Formula, Space group, System, Functional, Remark, Magnetic moment on the Ru atom [μ_B]
cubic Cu, Fm-3m, "solute Ru on the (100) surface, (9 -1 1) vicinal slab, no reconstruction, steps ∥ [011], terraces 11.4 Å across, 1 Ru/7.6 Å of step, Ru-for-Cu substitution in the surface layer at the step foot", RPBE on rescaled PBEsol geometries, relaxed with another moment than this method's, 0.0